Computed values

formula  space group  theory  remark  result
hexagonal 4H-SiC with Al at a doping level of 10^17 cm⁻³ (growth conditions: 1600 °C, anion share 1)  -  VASP (PBEsol with hybrid band edges)  in holes, at the solubility limit  log10 of the doping limit in cm⁻³ 17.01
Co2HfSi  Fm-3m  r2SCAN meta-GGA  -  magnetic moment per atom 0.50 μB/atom
GaSb with 45% GaAs, doped with 10^17.8 cm⁻³ Zn, grown at 700 °C with anion share 0.7 and 10^−1 bar of hydrogen, annealed at 450 °C  -  VASP (PBEsol with hybrid band edges)  in holes, at the solubility limit  log10 of the doping limit in cm⁻³ 20.24
SrPa2Ir3  Cmcm  r2SCAN meta-GGA  -  volume per atom 23.0 Å³ per atom